Within r²SCAN, the CrB-type nickel monoboride (111) surface (slab: large) is found to have a nitrogen adsorption energy calculated with the r²SCAN functional of -0.72 eV, an oxygen adsorption energy calculated with the r²SCAN functional of -0.53 eV and an E_ads(N) − E_ads(O) (r2SCAN) of -0.19 eV.
Within r²SCAN, the NaCuBeSnS₄ (100) surface in I-4, #82 is found to have an ionization energy of 5.32 eV.